Simulation summary

Formula  Space group  System  Theory  Remark  Result
BaAuZn2Sn  I4mm  -  PBEsol  -  ab-plane ρ × λ 14.84 10⁻¹⁶ Ω m²; ρλ along the c-axis 17.85 10⁻¹⁶ Ω m²; Poisson's ratio (Hill) 0.324; longitudinal sound speed in the polycrystalline material 3.397 km s⁻¹; S-wave velocity of the polycrystalline material 1.734 km s⁻¹; θ<sub>D</sub> from the mean sound velocity 202.4 K
YAlSi<sub>2</sub>  P-3m1, no. 164  -  PBEsol  -  V/N 19.2 Å3/atom
In<sub>2</sub>Se  P-3m1, no. 164  -  HSEsol+SOC  -  lowest optical phonon frequency at Γ (imaginary shown as negative) 80.73 1/cm
Y<sub>2</sub>SnMoO<sub>8</sub>  I-4, no. 82  -  r²SCAN  doubtful  CBM effective mass 3.58 m_e
MAX-phase Nb<sub>2</sub>GeC  -  -  PBEsol  -  electronic density of states near the Fermi level (within about 0.2 eV) 0.387 states/eV per atom
W<sub>2</sub>NbRu<sub>2</sub>Cu  P4mm, no. 99  -  PBEsol  -  ab-plane electron-phonon resistivity at room temperature 26.41 uOhm cm; phonon contribution to the c-axis resistivity at room temperature 54.27 uOhm cm; dimensionless electron–phonon coupling λ<sub>el</sub>-ph 1.194; electron mean free path λ (300 K) 2.563 nm
GeH<sub>3</sub>Cl  Cmc2<sub>1</sub>, no. 36  -  rVV10  -  lowest optical phonon frequency at Γ (imaginary shown as negative) 52.40 1/cm
B<sub>3</sub>N<sub>2</sub>P  I-4m2, no. 119  -1.6% axial strain in the [110] direction  r²SCAN  -  computed minimum direct band gap 1.900 eV
Ta<sub>4</sub>W<sub>3</sub>  P6/mmm, no. 191  -  PBEsol  doubtful: two programs disagree under PBEsol; without LO-TO splitting  top zone-centre optical mode 268 1/cm
La<sub>2</sub>HfN  Immm, no. 71  -  PBEsol  -  electronic density of states near the Fermi level (within about 0.2 eV) 0.983 states/eV per atom; mean magnitude of the group velocity on the Fermi surface 3.013 10⁵ m/s; G<sub>VRH</sub> 26.18 GPa; VRH-averaged elastic modulus E 66.51 GPa; Poisson's ratio (Hill) 0.271; longitudinal sound speed in the polycrystalline material 3.232 km s⁻¹
Cu<sub>7</sub>Ag  Fm-3m, no. 225  -  HSE12s  -  electronic density of states near the Fermi level (within about 0.2 eV) 0.251 states/eV per atom
CaGa<sub>2</sub>P<sub>2</sub>O<sub>7</sub>  R32, no. 155  -  HSE06  -  V/N 14.8 Å3/atom
SrMgZnGa2  I-4m2  at 1 GPa  PET-OMat-S (machine-learned potential)  without LO-TO splitting  top zone-centre optical mode 237 1/cm
CsSrBiBr<sub>6</sub>  P312, no. 149  (11-20)-plane biaxial strain: -1.6%  PBEsol  -  one-third of the trace of the high-frequency dielectric tensor 3.163; long-wavelength refractive index n<sub>∞</sub> averaged over polarisation directions 1.778
In<sub>4</sub>Al<sub>3</sub>P<sub>2</sub>Sb<sub>5</sub>  R3m, no. 160  -  PBEsol  without LO-TO splitting  top zone-centre optical mode 408 1/cm
Hf<sub>2</sub>CuAl  Amm2, no. 38  -  PET-OMAD-S (machine-learned potential)  -  lowest optical phonon frequency at Γ (imaginary shown as negative) 106.1 1/cm
ordered TiSb<sub>0.5</sub>P<sub>0.5</sub>  P6<sub>3</sub>/mmc, no. 194  keeping the Zr<sub>2</sub>SbP lattice  PBEsol  doubtful  ab-plane electron-phonon resistivity at room temperature 59.08 uOhm cm; phonon contribution to the c-axis resistivity at room temperature 49.51 uOhm cm; dimensionless electron–phonon coupling λ<sub>el</sub>-ph 0.162; electron mean free path λ (300 K) 7.536 nm
Ca<sub>2</sub>Si  Fm-3m, no. 225  +1.5% axial strain in the [001] direction  PBEsol  -  elastic strain energy 1.655 meV per atom; σ (uniaxial, tension positive) 1.200 GPa
ordered In<sub>0.2</sub>Al<sub>0.8</sub>P  R3m, no. 160  -  MS0  -  formation energy per atom -0.68 eV atom⁻¹
Ir<sub>4</sub>PdAuZn<sub>6</sub>  I4/mmm, no. 139  +2% axial strain along [001] at fixed cross-section  r²SCAN  without LO-TO splitting  top zone-centre optical mode 228 1/cm
TiGe2C3  P63mc  -  r²SCAN  -  lowest optical phonon frequency at Γ (imaginary shown as negative) 56.09 1/cm; average lattice thermal conductivity at room temperature 103.2 W/m-K; κ<sub>L</sub> perpendicular to c at room temperature 128.5 W/m-K; mean κ<sub>lat</sub> of the monoisotopic crystal at room temperature 193.1 W/m-K
Cu<sub>2</sub>SnS<sub>3</sub>  Imm2, no. 44  (001)-plane biaxial strain: -1%  r2SCAN-L  -  electronic density of states near the Fermi level (within about 0.2 eV) 0.051 states/eV per atom
CuAg  P4/nmm  -  HSE06  -  computed band-gap energy 0.00 eV
Sc3In2Al2N7  R-3m  -1% biaxial strain in the (0001) plane  PBEsol  -  elastic strain energy 3.390 meV per atom; average of the two in-plane principal stresses (tension taken as positive) -5.148 GPa
Ba<sub>4</sub>Se<sub>2</sub>BrCl<sub>3</sub>  Cm, no. 8  -  PBEsol  -  G<sub>VRH</sub> 13.94 GPa; VRH-averaged elastic modulus E 36.72 GPa; Poisson's ratio (Hill) 0.317; longitudinal sound speed in the polycrystalline material 3.433 km s⁻¹; S-wave velocity of the polycrystalline material 1.776 km s⁻¹
TaNb3Se8  R3m  -  r2SCAN+D3(BJ)  -  V/N 22.1 Å3/atom
TiIrCu2  P4/nmm  -  PBEsol  -  formation energy per atom -0.30 eV atom⁻¹
KRh<sub>2</sub>P<sub>2</sub>  I4/mmm, no. 139  -  HSE06  -  electronic density of states near the Fermi level (within about 0.2 eV) 0.225 states/eV per atom
thortveitite (Sc<sub>2</sub>Si<sub>2</sub>O<sub>7</sub>)  -  +1% axial strain along [001] at fixed cross-section  PBEsol  -  elastic strain energy 0.891 meV per atom; σ (uniaxial, tension positive) 2.483 GPa
V<sub>2</sub>Nb<sub>2</sub>CN<sub>3</sub>  P4mm, no. 99  -  OFR2  doubtful: it includes the strain energy of another functional's geometry  formation energy per atom -1.03 eV atom⁻¹
Sr<sub>2</sub>Zn<sub>2</sub>In<sub>2</sub>Al<sub>3</sub>Ga  C2, no. 5  -  PBEsol  -  lowest optical phonon frequency at Γ (imaginary shown as negative) 65.60 1/cm
Nb<sub>2</sub>V<sub>2</sub>Au<sub>3</sub>  P3m1, no. 156  -  mTASK  not the ground state; doubtful  electronic density of states near the Fermi level (within about 0.4 eV) 0.826 states/eV per atom; spin polarization near the Fermi level 7.45 %; max. atomic spin moment m<sub>s</sub> 2.720 μB